Simulation summary

A Ga atom (in C4H10GaO3; bonded to 2 C, and to 2 O of the surface) of the adsorbed product of the step O-GaEt2* + O3 → O-GaEt(CH2CH2-OOOH)* (earlier: GaEt3 binds at O-H and loses Et as C2H6) on hydroxylated β-Ga2O3(010), with 5.8 terminal OH and 5.8 bridging OH per nm² (coverage 0.73 per nm²) was studied in r2SCAN ΔSCF on r2SCAN+rVV10 geometries (remark: not checked against measurements; the product may have lower forms), where its Ga 2p3/2 chemical shift relative to Ga bonded to 3 C in gaseous triethylgallium equals -0.72 eV, its initial-state part of the Ga 2p3/2 shift (relative to Ga bonded to 3 C in gaseous GaEt3) equals 0.12 eV and its final-state (screening) part of the Ga 2p3/2 shift (relative to Ga bonded to 3 C in gaseous GaEt3) equals -0.84 eV.